Simulation summary

Compound	Case	Method	Tellurium–fluorine distance [angstrom]
gaseous TeF	name: tellurium monofluoride	ωB97X-D3(BJ)	1.907